Within MACE-MPA-0 (machine-learned potential), HfZn5 (Cmmm, no. 65) is found to have a lowest optical phonon at the zone centre (negative if imaginary) of 81.90 cm⁻¹. Cu3WAs2 (P-4m2, no. 115) (on the lattice of CrCu3As2) was studied in HSE06, where its density of states within about 0.2 eV of the Fermi level equals 0.191 states/eV per atom. YSeI (Pmmn, no. 59) (-3% biaxial strain in the (001) plane) was studied in optB88-vdW (remark: without LO-TO splitting), where its highest zone-center phonon frequency equals 233 cm-1. Within r2SCAN, Mg5ZnTe2SSe3 (P1, no. 1) is found to have a mean electronic relative permittivity of 4.799 and a long-wavelength refractive index (mean over directions) of 2.191. CsCdCl3 (P63/mmc, no. 194) (on the lattice of FrCdCl3) was studied in r2SCAN (remark: without LO-TO splitting), where its highest zone-center phonon frequency equals 247 cm-1. Within r2SCAN, SrPdSb (P-6m2) is found to have a density of states within about 0.2 eV of the Fermi level of 0.504 states/eV per atom and a mean Fermi velocity of 6.092 10⁵ m/s. Within LDA (VWN), ordered Al0.5Ga0.5P (Pmn21, no. 31) (remark: doubtful: it includes the strain energy of another functional's geometry) is found to have an energy of mixing from AlP and GaP in the P42/mnm structure of 4.397 meV/atom. Li2CdSiSe4 (I-4) was studied in r2SCAN, where its density equals 4.015 g/cm³, its mean distance to the nearest neighbour equals 2.400 Å, its lattice constant a equals 5.926 Å, its lattice constant c equals 11.08 Å and its mean distance from the Li site to its 4 nearest neighbours equals 2.574 Å. ordered InP0.4As0.6 (Cm, no. 8) was studied in PET-OMAD-S (machine-learned potential), where its lowest optical phonon at the zone centre (negative if imaginary) equals 48.60 cm⁻¹. Within PBEsol, Hf3Ni2Ga (P4/mmm, no. 123) is found to have an elastic constant C33 of 205.0 GPa, an elastic constant C44 of 51.51 GPa, a Drude plasma energy (mean over directions) of 3.985 eV, a Drude plasma energy (in the basal plane) of 4.186 eV, a Drude plasma energy (along c) of 3.550 eV and a resistivity times mean free path, ρλ (mean over directions) of 12.69 10⁻¹⁶ Ω m². Within PET-OMat-S (machine-learned potential), Cu2ZnCl4 (P-42m, no. 111) (on the lattice of Cu2ZnBr4) is found to have a lowest optical phonon at the zone centre (negative if imaginary) of 11.65 cm⁻¹. Within PET-MAD-S 1.6 (machine-learned potential), Zr2C (P-3m1, no. 164) is found to have a volume of 17.9 Å³/atom. Within PBEsol, Y2LuAlS6 (R3, no. 146) is found to have a formation energy of -1.81 eV/atom. Within MACE-MPA-0 (machine-learned potential), ScInZr2B4 (Cmmm, no. 65) is found to have a shear modulus (Hill average) of 39.36 GPa, a Young's modulus (Hill average) of 106.2 GPa, a Poisson's ratio (Hill average) of 0.350, a longitudinal speed of sound in a polycrystal of 5.589 km/s, a transverse speed of sound in a polycrystal of 2.688 km/s and an elastic Debye temperature of 367.4 K. Within PET-OMAD-S (machine-learned potential), Ti3Ru2Zn (P4/mmm, no. 123) is found to have an elastic constant C44 of 82.89 GPa, a Poisson's ratio (Hill average) of 0.283, a longitudinal speed of sound in a polycrystal of 5.921 km/s, a transverse speed of sound in a polycrystal of 3.255 km/s and an elastic Debye temperature of 443.7 K. Ba4SeS2Te (Pmmm, no. 47) (+0.5% uniaxial strain along [001]) was studied in HSE06, where its theoretical smallest direct gap equals 2.658 eV.